Formula & Space group & System & Method & Magnetic moment on the In atom [μB] \\
\hline
Co & Fm-3m & solute In on the (111) surface, unreconstructed, with the B step (close-packed, with a triangular microfacet), on the vicinal (332) surface with terraces 11.3 Å wide, one In per 7.3 Å of step, with In in place of a top-layer Co atom at the step's foot & GGA-PBEsol & 0.1 \\